Simulation summary

Crystal  Case  Theory  Remark  Segregation energy from a substitutional site in bulk MoSi2 (negative if bound) [eV]
As on Si sites at the (211) twin boundary in C11b MoSi₂  substituting for Si 1.2 Å from the boundary plane, one solute atom per 0.85 nm²  DFT (r2SCAN)  not checked against measurements  -0.38